Computed values

a-In-Ga-O (cation ratio In:Ga = 2:1), O vacancy (charge +1; the missing O was bonded to 3 In and 1 Ga; nearest metals In at 1.9 Å, In at 2.1 Å, Ga at 2.2 Å, In at 2.7 Å and Ga at 3.3 Å) by HSE06 (remark: not checked against measurements; a learned potential made the glass) -> excess energy over the mean of the next higher and next lower charge states (positive means never the ground state) 0.83 eV
a-Ga-Zn-O (cation ratio Ga:Zn = 1:5), O vacancy (charge +1; the missing O was bonded to 5 Zn; nearest metals Zn at 2.2 Å, Zn at 2.2 Å, Zn at 2.3 Å, Zn at 2.4 Å and Zn at 2.7 Å) by HSE06 (remark: not checked against measurements; a learned potential made the glass; it may ionize in a larger cell) -> excess energy over the mean of the next higher and next lower charge states (positive means never the ground state) 0.34 eV
InGaZnO4 quenched into the amorphous state at 3 K ps⁻¹, O vacancy (charge +1; the missing O was bonded to 1 Ga and 2 Zn; nearest metals Ga at 1.5 Å, Zn at 2.0 Å, Zn at 2.0 Å, Ga at 2.9 Å and Ga at 3.0 Å) by HSE06 (remark: not checked against measurements; a learned potential made the glass) -> excess energy over the mean of the next higher and next lower charge states (positive means never the ground state) 0.56 eV
amorphous InGaZnO_x (In/Ga/Zn molar ratio 1/3/2), O vacancy (charge +1; the missing O was bonded to 1 In, 1 Ga and 1 Zn; nearest metals Zn at 1.7 Å, Ga at 1.9 Å, In at 2.6 Å, Ga at 3.0 Å and Ga at 3.0 Å) by HSE06 (remark: not checked against measurements; a learned potential made the glass) -> excess energy over the mean of the next higher and next lower charge states (positive means never the ground state) 0.67 eV
amorphous InGaZnO_x (In/Ga/Zn molar ratio 1/3/6), O vacancy (charge +1; the missing O was bonded to 1 Ga and 3 Zn; nearest metals Zn at 1.8 Å, Ga at 1.8 Å, Zn at 2.4 Å, Zn at 2.7 Å and Zn at 3.3 Å) by HSE06 (remark: not checked against measurements; a learned potential made the glass) -> excess energy over the mean of the next higher and next lower charge states (positive means never the ground state) 1.39 eV
amorphous In-Ga oxide (In:Ga = 1:5), O vacancy (charge +1; the missing O was bonded to 3 Ga; nearest metals Ga at 1.7 Å, Ga at 1.9 Å, Ga at 2.3 Å, In at 3.5 Å and Ga at 3.7 Å) by HSE06 (remark: not checked against measurements; a learned potential made the glass) -> excess energy over the mean of the next higher and next lower charge states (positive means never the ground state) 1.47 eV
amorphous InGaZnO_x (In/Ga/Zn molar ratio 1/1/4), O vacancy holding one H (charge 0; as H on metal; the missing O was bonded to 2 Ga and 2 Zn; nearest metals Zn at 1.4 Å, Ga at 1.9 Å, Ga at 2.3 Å, Zn at 2.6 Å and Zn at 3.0 Å) by HSE06 (remark: not checked against measurements; a learned potential made the glass) -> excess energy over the mean of the next higher and next lower charge states (positive means never the ground state) 1.19 eV